Computed values

When a sheet of Hf2S3Se [Cm] (1 layer) is calculated with HSE06, the calculated bandgap is 1.59 eV. When the (11-20) surface of CaGeSi [R3m] (7.8 Å film) is calculated with PBE, the E$_{surf}$ is 0.89 J m-2. When La$_{4}$N$_{3}$H$_{3}$ [P2/m] is calculated with PET-MAD-S 1.6 (machine-learned potential), the volume per atom is 17.2 Å³/atom. We ran PBE on Bi$_{\mathrm{Ge}}$ in PtPdGeSi [P2$_{1}$/m] (site fraction 1/8) and found that its energy of substitution is 1.21 eV. When the (100) LiLaVO$_{4}$ surface [P4/nmm] (5.7 Å thick film) is calculated with PBE, the mean NN distance is 1.977 Å, the extent of the slab's atomic coordinates along the surface normal is 4.010 Å and the shortest interatomic distance d$_{min}$ is 1.724 Å. When the (001) surface of Zr3CN2 [Immm] (9.8 Å film) is calculated with PBE (remark: doubtful: it includes the strain energy of another functional's geometry), the E$_{surf}$ is 2.41 J m-2. When a (101)-oriented film of Ni$_{2}$TlS$_{2}$ (approximately 7 Å thick) is calculated with PBEsol, the work function is 4.84 eV. We ran MACE-MPA-0+D3(BJ) (machine-learned potential) on W$_{2}$MoS$_{5}$Se [Cm] (remark: without LO-TO splitting) and found that its highest Γ-point phonon frequency is 453 cm⁻¹.